{"formula": "cesium potassium bromide (CsK2Br3)", "sg": "P-3m1, trigonal", "xc": "HSE06 hybrid DFT", "remark": "without LO-TO splitting", "top optical phonon [cm-1]": 138}
{"formula": "barium palladium germanide (BaPdGe3)", "sg": "I4mm, tetragonal", "case": "under 2 GPa", "xc": "DFT (PBEsol)", "remark": "without LO-TO splitting", "top optical phonon [cm-1]": 214}